DFT results

* isolated Y adatom on Rh(100): r2SCAN+rVV10 (remark: the program warned about an electronic state) d(ad–Rh), shortest, most stable site 2.70 Å, adatom height at the lowest-energy site, relative to the outermost atom of the clean surface 1.94 Å, Bader charge in the most favourable adsorption site 1.53 e, Hirshfeld spin moment (absolute value) of the adsorbed atom at its global-minimum adsorption site 0.00 μ_B